DFT results

With r2SCAN, we obtain for CaCuMg6O8 (P4/mmm) a formation enthalpy of -2.63 eV atom⁻¹.
With r2SCAN, we obtain for Y2HfIr4Si3 (P-4m2) a D(E_F) of 0.36 per eV per atom.
With r2SCAN, we obtain for La6Ru2Ag (C2/m) a real part ε_1 of the complex permittivity for 633 nm light of 0.32 and an ε_2 at 633 nm of 22.
Calculations on ZrTi2Ni4As4 (Pm) with r2SCAN (remark: metallic, and in good metals electrons carry most of the heat) yield a bulk-to-shear modulus ratio of 2.17, a longitudinal acoustic velocity of 5.79 km s⁻¹, a sound velocity v_T (shear mode) of 3.09 km s⁻¹, an average sound velocity of 3.46 km s⁻¹, a Debye temperature of 416 K and a minimum lattice contribution to the thermal conductivity of 1.1 W/(m·K).
Calculations on BaMnO2Se (Cmcm) with r2SCAN yield a formation enthalpy of -2.11 eV atom⁻¹.
Calculations on SrMg30TiO32 (P4/mmm) with r²SCAN+U yield a separation of the two highest valence bands in the VBM spin channel of 0.00 eV.
Calculations on Ti3AlO (Cmcm) with r2SCAN yield an orbital-resolved DOS at E_F for Ti 3d (eV⁻¹ per Ti atom) of 0.82, an orbital-resolved DOS at E_F for Al 3p (eV⁻¹ per Al atom) of 0.16 and an orbital-resolved DOS at E_F for O 2p (eV⁻¹ per O atom) of 0.039.
Calculations on Y2Se3 (P21/m) with r²SCAN+rVV10 yield a volume per atom of 28.9 Å3/atom.
With r2SCAN, we obtain for Y3NbN4 (Cmmm) a (ρλ)_max (worst transport axis) of 18.8 ×10⁻¹⁶ Ω m².
Calculations on Fe2Rh (I4/mmm) with r²SCAN+SOC yield a spin magnetization of 2.13 T.
With r2SCAN, we obtain for MgPt3B (R-3m) an unscreened Drude plasma energy of 4.43 eV, a minimum principal-axis bare plasma energy ħω_p,min of 3.47 eV, a lowest volume plasmon energy E_p of 16.59 eV, a LSPR quality factor −ε′/ε″ (λ = 633 nm) of 0.01, an absorptance averaged over the solar spectrum in the opaque limit of 41 % and a T_vis of a 10 nm film of 23 %.
With r2SCAN, we obtain for MgPtZn (Amm2) a calculated fundamental gap including spin–orbit effects of 0.00 eV.